DFT results

Compound & Symmetry & System & Method & Result \\
\hline
Al4AuPd3Ca4Ge4 & R3m & - & DFT-r2SCAN & density of states within about 0.4 eV of the Fermi level 0.387 states/eV per atom \\
CdSnPAs & I212121 & Ge substituting for As, 1 in 10 & DFT-r2SCAN & calculated widest gap near the Fermi level 0.272 eV; calculated gap between filled and empty levels 0.000 eV \\
NiAgIn2 & Imm2 & (100) surface, 8.8 Å film & DFT-HSE06 & density of states within about 0.2 eV of the Fermi level 0.289 states/eV per atom \\
Nb7Ir6 & R-3m & - & DFT-HSE06 & calculated band gap 0.00 eV \\